{"compound": "tetragonal WPt14Cu", "space_group": "P4/mmm", "method": "DFT (r2SCAN)", "nearest neighbours (W–Pt) [Å]": 2.72, "nearest neighbours (Pt–Cu) [Å]": 2.73, "nearest neighbours (Pt–Pt) [Å]": 2.73}
{"compound": "triclinic C24H22Br6N4O2Pt", "space_group": "P-1", "method": "r²SCAN+rVV10 shifted to the HSE06 gap", "refractive index at long wavelengths": 2.00, "electronic permittivity": 4.01, "refractive index at 589 nm": 2.12, "birefringence at long wavelengths": 0.411, "birefringence at 589 nm": 0.490, "Abbe number": 10}
{"compound": "trigonal KAgNiCl6", "space_group": "P312", "method": "r²SCAN+U+rVV10", "electron mass (in the ab plane) [m_e]": 8.0}
{"compound": "Nd4N2Se3", "space_group": "C2/c", "method": "DFT (r2SCAN)", "elastic constant (C11) [GPa]": 126, "elastic constant (C12) [GPa]": 44.4, "elastic constant (C13) [GPa]": 48.3, "elastic constant (C22) [GPa]": 139, "elastic constant (C23) [GPa]": 50.6, "elastic constant (C33) [GPa]": 95.9}
{"compound": "tetragonal MgBeS2", "space_group": "P-4m2", "method": "DFT (r2SCAN)", "formation energy [eV per atom]": -1.34}
{"compound": "triclinic Lu4Zr3O12", "space_group": "P-1", "method": "r²SCAN shifted to the HSE06 gap", "refractive index at long wavelengths": 2.01, "electronic permittivity": 4.04, "refractive index at 589 nm": 2.04, "birefringence at long wavelengths": 0.037, "birefringence at 589 nm": 0.040, "Abbe number": 46}
{"compound": "K2YAcSe4", "space_group": "P2/m", "method": "r²SCAN+rVV10", "energy above hull [meV/atom]": 23, "cohesive energy [eV/atom]": 4.66, "density [g/cm³]": 4.71, "formation energy with spin-orbit coupling [eV/atom]": -2.053}
{"compound": "Yb3Ga8", "space_group": "Immm", "method": "DFT (r2SCAN)", "colour CIELAB (L*)": 79, "colour CIELAB (a*)": -2, "colour CIELAB (b*)": 1, "colour CIELAB (C*)": 2}
{"compound": "niobium indium carbide MAX phase", "method": "DFT (r2SCAN)", "mean Bader charge (Nb) [e]": 1.21, "mean Bader charge (In) [e]": -0.54, "mean Bader charge (C) [e]": -1.89}
{"compound": "tetragonal Ti4WIr3", "space_group": "I4/mmm", "method": "DFT (r2SCAN)", "colour CIELAB (L*)": 84, "colour CIELAB (a*)": -2, "colour CIELAB (b*)": 3, "colour CIELAB (C*)": 4}
{"compound": "15R-barium manganite", "space_group": "R-3m", "method": "r²SCAN+U", "energy above hull [meV/atom]": 0.0, "density [g/cm³]": 6.02, "experiment": "BaMnO3 (β, hexagonal, P63/mmc): density = 6.07 g/cm³ (pycnometry)"}
{"compound": "Ba2Ag2Zn15", "space_group": "R-3m", "method": "DFT (r2SCAN)", "unscreened plasma energy of free electrons [eV]": 4.29, "least unscreened plasma energy over polarisations [eV]": 3.82, "lowest plasmon [eV]": 10.66, "plasmonic quality −ε1/ε2 at 633 nm": 0.54, "sunlight absorbed by an opaque piece [%]": 27, "daylight through a 10 nm film [%]": 17}